First-principles data

Crystal	Symmetry	System	Method	Remark	Result
wurtzite aluminum nitride	-	chromium replacing aluminum, charge -1, spin 2, about C3v symmetry, nucleus: N with 3 Al at 1.86 Å and 1 Cr at 2.03 Å, 2.03 Å from the atom with the most spin	HSE06	-	p-orbital spin population in the atom's PAW sphere -0.007 electrons
hexagonal gallium nitride	-	pair made of manganese replacing gallium and the nitrogen vacancy, net charge 0, electron spin 5/2, roughly Cs local symmetry	PBEsol on HSE06 geometries	-	total spin-up minus spin-down population of the Ga atoms 0.24 electrons; total spin-up minus spin-down population of the Mn atoms 4.30 electrons; total spin-up minus spin-down population of the N atoms 0.46 electrons
elementary step *NO → *N + *O on the Al/Ru-terminated (110) surface of RuAl	-	-	rev-vdW-DF2	not checked against measurements	reaction energy E_rxn, non-interacting separate adsorbates -2.20 eV
Si(001) with an overlayer of SiO2 (model 4)	-	Si atom (bonded to 4 O at 1.60 to 1.65 Å; 1.7 Å from the defect's centre; 8.0 Å into the amorphous SiO2 from the other interface) at an O dangling bond (backed by one Si) (charge 0; spin moment 1 μB; 7.4 Å into the amorphous SiO2 from the interface) in a stack	HSE06	one small model of the interface; an unsure alignment	net charge on Si from ground-state IAO population analysis 1.83 e
cubic indium phosphide	F-43m	chromium replacing indium, total spin moment of 2 μB in the +1 charge state and 3 μB in the 0 charge state	r²SCAN + one-dimensional multiphonon theory with HSE06 coupling	may be a broken-symmetry spin state; from an extrapolated curve; other routes probably dominate; such values missed their lab check badly, and real capture can be far faster	electron trapping cross-section at 300 K, direct multiphonon mechanism, trap charge +1 before capture 2.3e-20 cm²
atomic H on Me-amd/Rh(111) (2.5 Me-amd per nm²)	-	1.57 nm² cell, Me-amd: N,N'-dimethylacetamidinate	r²SCAN+rVV10//rev-vdW-DF2	the same calculation in rev-vdW-DF2 missed its lab check on clean surfaces; the slab's lower magnetic state isn't used; the clean surface's cell may differ in width	change in E_ads with respect to the pristine surface (positive = less strongly bound) 0.01 eV
amorphous oxide of Ga and Zn in the atomic ratio 1:2	-	O atom (neighbours Zn at 1.86 Å (which has 4 O), Zn at 1.88 Å (4 O), Zn at 1.91 Å (4 O)), quenched, defect-free, sample ID 6, 1 eV broadening applied, energy calibrant: measured ZnO peak	r²SCAN with a full core hole	not checked against measurements; a learned potential made the glass	σ_peak (O K-edge absorption, 1st of 2 peaks) 0.99 Mb; X-ray absorption cross-section σ at the 2nd of 2 O K-edge peaks 0.69 Mb
hexagonal titanium silicon carbide	P6_3/mmc	vanadium replacing silicon	optB86b-vdW on r²SCAN geometries	not checked against measurements	solution energy of V relative to bulk V and bulk Si 1.76 eV
amorphous HfO2 with 6.7 OH groups/nm²	-	Cl atom (bonded to Nb, and to Hf of the surface) of intact adsorbed NbCl5, surface coverage 0.84 nm⁻²	r²SCAN ΔSCF on r²SCAN+rVV10 geometries	not checked against measurements; one small patch, and a learned potential made the glass; a bond of the surface opens	Cl 2p3/2 core-level shift vs. the mean of the 5 Cl atoms bonded to Nb in gas-phase NbCl5 -2.66 eV; initial-state contribution to the Cl 2p3/2 core-level shift relative to Cl bonded to Nb in gaseous NbCl5, a mean over 5 such atoms -1.92 eV; final-state (screening) contribution to the Cl 2p3/2 binding-energy shift relative to Cl bonded to Nb in gaseous NbCl5, averaged over 5 such atoms -0.74 eV
H2SO5-mediated oxidation of the SiGe model compound Ge(SiH3)3–H at the Ge–H bond in water	-	3 extra waters included explicitly, relative to the preassociated etchant at 1 M, single-step oxidation path	r²SCAN-D4/SMD//B3LYP-D4	this method missed its lab check; the change with temperature is unreliable; B3LYP-D4 and ωB97M-V disagree, so the saddle may be misplaced; ωB97M-V's barriers for Ge and SiGe are far above those from measured etch rates	log10 of the per-bond transition state theory rate in s⁻¹ at 80 °C with 1 M preformed etchant complex 2.2; log10 of the per-bond transition state theory rate in s⁻¹ at 130 °C with 1 M preformed etchant complex 2.5
gas-phase formation of Ti(HCOO)Cl3 and CH4 from Ti(CH3)Cl3 and HCOOH by protonolysis	-	-	r²SCAN-D4//ωB97X-D3(BJ)	the same calculation in ωB97M-V missed its lab check on activation energies	activation enthalpy ΔH‡ at 298 K for the singlet pathway from isolated reactants 1.3 kJ mol⁻¹
a shorted capacitor of polar (Pca21) Hf0.5Zr0.5O2 (111) between Ru(0001) electrodes	-	6 cation planes thick, ordered alloy, hcp Ru strained to fit the film, abrupt single-domain model, polarization counted from cubic fluorite, with In in place of all the outermost cations and 1/2 O removed for each outermost cation at its top interface, polarized toward the top interface, at the interface that the polarization points away from	r²SCAN+rVV10	not checked against measurements	film–electrode spacing, measured from the outermost cations to the first electrode plane 2.91 Å; electrode rumpling (first atomic layer) 0.17 Å; Bader charge summed over the near half of the electrode, per interface area 1.58 e/nm²; average atoms-in-molecules (AIM) charge q(O) of the film's outermost oxygen -1.24 e; maximum vertical offset Δz of the film's O from its outermost cations (positive toward the electrode) 1.01 Å